DFT results

At the HSE level, Zn on Hf's site near the interface of amorphous HfO2 on amorphous InGaZn4O7 (5.9 Å into the amorphous HfO2 from interface 1, at a site bonded to 6 O) (remark: one site in one model; a metastable level; includes a wider rearrangement of the stack; involves a charge at which the stack's own anions bond to each other; not converged with the cell's size; this method missed its lab check) shows a trap energy ET − EV for the 0/-1 transition, with respect to the a-InGaZn4O7 valence band of 2.24 eV, an EC − Et (0/-1, a-InGaZn4O7) of 0.23 eV, a trap energy ET − EV for the 0/-1 transition, with respect to the a-HfO2 valence band of 2.12 eV and an EC − Et (0/-1, a-HfO2) of 3.44 eV. According to HSE, interstitial O near the interface of amorphous Al2O3 on amorphous InGaZn4O7 (0.1 Å into the amorphous Al2O3 from interface 1, bonded to 2 O at charge +2, bonded to 2 Al + 3 Zn at charge -2) (remark: one site in one model; a metastable level; the defect moves or rebonds away from this site; not converged with the cell's size; this method missed its lab check) has a trap energy ET − EV for the 0/-1 transition, with respect to the a-InGaZn4O7 valence band of 1.46 eV, an EC − Et (0/-1, a-InGaZn4O7) of 1.01 eV, a trap energy ET − EV for the 0/-1 transition, with respect to the a-Al2O3 valence band of 1.32 eV and an EC − Et (0/-1, a-Al2O3) of 4.12 eV.